DFT results

According to r2SCAN, Ti2Fe2Ir2InGa in No. 115 has a Ga-site Vzz of 0.00 ×10²¹ V/m².

According to r2SCAN+rVV10, Sb(0001) in contact with LiF(001) has an equilibrium interfacial distance d0 of 3.29 Å.

According to r2SCAN, Ru4IrGa5 in P4/mmm has an Ir-site Vzz of -5.14 ×10²¹ V/m², an asymmetry parameter of the electric field gradient at Ir of 0.00, an abs(CQ) for Ir of 101 MHz and a highest pure quadrupole resonance frequency of iridium of 50.7 MHz.

At the level of a dielectric-dependent hybrid + spin-orbit coupling, the KTaO3/YIn0.75Lu0.25O3 heterojunction, coherently strained to (001)-oriented YIn0.75Lu0.25O3 shows a barrier height for holes going from KTaO3 to YIn0.75Lu0.25O3 of 0.035 eV.